Calculated properties

When LaY2MgAu4 (space group #166) is calculated with DFT-r2SCAN, the atomic volume is 23.2 Å3/atom.